DFT results

With harmonic transition-state theory on r2SCAN+rVV10//rev-vdW-DF2, we obtain for TiNF* dissociation to TiN* + F* on TiN(100) (N/Ti termination) (remark: the same calculation in rev-vdW-DF2 missed its lab check on barriers) a log10 of the forward rate constant in s⁻¹ at 200 °C of -7.2, a log10 of the forward rate constant in s⁻¹ at 300 °C of -3.7, a log10 of the forward rate constant in s⁻¹ at 400 °C of -1.3 and a log10(k_rev/s⁻¹) at 300 °C, per site at unit coverages of 5.6.

Calculations on an O atom (of a hydroxyl; neighbours Ga at 1.86 Å (which has 4 O), Ga at 2.18 Å (5 O); H at 0.990 Å; 0.99 Å from the defect) at interstitial H (charge -1; as a hydroxyl; nearest metals Ga at 2.5 Å, Ga at 2.6 Å, Ga at 2.6 Å, In at 2.9 Å and In at 2.9 Å) in amorphous In-Ga-Zn oxide (In:Ga:Zn = 2:3:1) with DFT-r2SCAN (remark: such values missed their lab check; a learned potential made the glass; it may ionize in a larger cell; metals trap two of the electrons, and in HSE06 such forms are almost never as stable as charge +1) yield a ¹⁷O quadrupolar coupling constant C_Q of 5.00 MHz and a η (EFG) of 0.83.

Calculations on IrO(EtCp) adsorbed on Ir(111) with rev-vdW-DF2 yield a Bader charge on the adsorbate (net) of -0.14 e, a ΔWF on adsorption, 1.03 nm² per adsorbate of -0.75 eV and a highest harmonic vibrational frequency of the adsorbate of 3076 cm-1.

With LAK on r2SCAN geometries, we obtain for a Zn atom (bonded to 5 O; to 4 O without the defect; 3.56 Å from the defect) at an O vacancy holding two H (charge 0; as two H on metals; the missing O was bonded to 4 In; nearest metals In at 2.1 Å, In at 2.3 Å, In at 2.3 Å, In at 2.5 Å and Zn at 3.5 Å) in InGaZnO4 in a low-density amorphous state at 5.53 g/cm³ (remark: such values missed their lab check; a learned potential made the glass; the structure isn't a minimum in HSE06) a ⁶⁷Zn quadrupole coupling constant (C_Q) of -16.2 MHz.

Calculations on C54 TiSi2(100) with a flat, clean surface (primitive surface cell, with a the shortest axis and c the longest) with r2SCAN + Boltzmann transport (remark: this method missed its lab check on pure metals) yield a 1 - p (0 for a specular surface) of 0.426, a thickness-normalized surface resistivity contribution, Δρ·t per surface, thick film, current-direction average of 11.19 μΩ cm nm, a thickness-normalised excess resistivity Δρ·d for one surface of a thick film, current in the [010] direction of 10.31 μΩ cm nm, a thickness-normalised excess resistivity Δρ·d for one surface of a thick film, current in the [001] direction of 12.07 μΩ cm nm, a diffuse scattering fraction 1 - p before relaxation (0 for specular scattering) of 0.394 and a resistivity increase due to surface scattering times film thickness, per surface, for thick films with specularity set to zero of 26.25 μΩ cm nm.

Calculations on the reaction C4H10O3P* + H* → BuPO3H2 at a full inhibitor layer of butylphosphonic acid (bound by BuPO3H2 + OH* → PC4H10O3* + H2O; 5.4 per nm²) on amorphous Al2O3 with 7.2 OH/nm² (lateral cell area: 1.11 nm²) with transition-state theory on ωB97M-V//r2SCAN+rVV10 (remark: r2SCAN+rVV10 missed its lab check on layers' densities and losses; a higher saddle may lie on the way; one patch of a glass that a learned potential made; other bonds change too; the loss may only thin the layer; the slab has a lower form) yield a log10 of the site-normalised net rate (s⁻¹) at 150 °C, parallel reactions not considered of -0.7, a log10 of the site-normalised net rate (s⁻¹) at 250 °C, parallel reactions not considered of 1.9, a log10 of the site-normalised net rate (s⁻¹) at 350 °C, parallel reactions not considered of 3.7 and a log10 of the site-normalised net rate (s⁻¹) at 450 °C, parallel reactions not considered of 5.0.

Calculations on gaseous SnHBr3 (name: tribromohydridotin) with binary-encounter-Bethe (BEB) theory on Hartree-Fock orbitals with an ωB97M-V threshold (remark: not checked against measurements) yield a total cross section for ionization by electron impact at 12 eV of 0.273 Å², a total cross section for ionization by electron impact at 15 eV of 2.75 Å², a total cross section for ionization by electron impact at 20 eV of 6.90 Å², a total cross section for ionization by electron impact at 30 eV of 11.8 Å², a total cross section for ionization by electron impact at 50 eV of 15.0 Å² and a total cross section for ionization by electron impact at 70 eV of 15.2 Å².

With DFT-r2SCAN, we obtain for the nitrogen-on-oxygen substitutional defect in Ga2O3 (amorphous) (O site, first coordination shell in the undefected structure: 3 Ga at 1.86, 1.89, 1.96 Å) (remark: a learned potential made the glass; not checked against measurements, and a related check on crystals missed; one site in one model) an energy change on filling the oxygen vacancy from ½N2 (charge 0 before and -1 after, Fermi level at the conduction band edge, negative if favourable) of -1.18 eV and an energy change on filling the oxygen vacancy from ½N2 (charge +2 before and -1 after, Fermi level at the conduction band edge, negative if favourable) of -1.88 eV.

Calculations on an In atom (bonded to 6 O; 4.00 Å from the defect) at interstitial H (charge +1; as a hydroxyl; nearest metals In at 2.7 Å, Ga at 2.7 Å, In at 2.7 Å, Ga at 2.8 Å and In at 2.9 Å) in amorphous In-Ga-O with In:Ga = 1:1 with LAK on r2SCAN geometries (remark: such values missed their lab check, which had only other elements; a learned potential made the glass; includes a lasting rearrangement of the glass; the sign means little, as η is near 1) yield a QCC C_Q for In-115 of 153 MHz.

Calculations on Al on Si's site in 3C-SiC in F-43m (in the growth that favours it most, with chemical potentials relative to the elements of -0.38 eV for Al and -0.59 eV for Si) with r2SCAN with HSE06 band edges + a hydrogenic model with r2SCAN's band mass (remark: not checked against measurements) yield a formation energy at the VBM for charge state 0 of 2.06 eV.

With r2SCAN+rVV10, we obtain for the band of the twist of GeH2 bonded to two Si (mixed with the wag of GeH2 bonded to two Si; one mode per cell) at the reacting site before the step H* + H* → H2(g) (with both atoms from the first of two neighbouring top atoms that aren't dimerised (SiH-H and GeH-H); each site atom also has an outer H) on Si(001)-2x1 with a chemisorbed H layer (lateral cell size 2.4 nm²) a contrib. of named motion to band of 76 %.

Calculations on an O atom (bonded to 2 In and 1 Zn at 1.95 to 2.11 Å) in amorphous In-Zn-O with In:Zn = 1:1 (non-defective cell, melt-quench realization 1) with DFT-r2SCAN (remark: such values missed their lab check; a learned potential made the glass) yield a ¹⁷O quadrupolar coupling constant C_Q of 3.47 MHz and a η (EFG) of 0.80.

With r2SCAN on r2SCAN+rVV10 geometries, we obtain for an N atom (bonded to 2 C) of intact adsorbed 1,2,4-triazole on Mo(110) with one threefold-site O atom per two top-layer Mo atoms (2×1 periodicity) (at a coverage of 0.89/nm²) an atoms-in-molecules (AIM) charge on N in the ground state of -1.24 e, a QTAIM charge of N in the presence of the core hole, including the hole's charge of -1.15 e and a core-hole-induced increase in the adsorbate's Bader electron count (overestimates CT) of 0.59.

With LAK on r2SCAN geometries, we obtain for an O atom (bonded to 3 In and 1 Ga at 1.88 to 2.36 Å) in amorphous phase of In-Ga-Zn-O with 1:1:2 cation stoichiometry (non-defective cell, melt-quench realization 2) (remark: such values missed their lab check; a learned potential made the glass) a ¹⁷O quadrupolar coupling constant C_Q of 1.46 MHz.

With ωB97M(2)//PBE0-D3(BJ), we obtain for the gas-phase reaction Al(MeCp)I2 → AlHI2 + cyclo[C(CH2)CHCHCHCH] (remark: the same calculation in ωB97M-V missed its lab check on main-group barriers; a bond opens before this saddle, over an unknown barrier) an activation enthalpy ΔH‡ at 298 K, one step of 212.6 kJ/mol.

Calculations on the gas-phase reaction MoO2I → MoOI + O with ωB97M(2)//PBE0-D3(BJ) (remark: not checked against measurements) yield a 298 K enthalpy of reaction of 625.7 kJ/mol.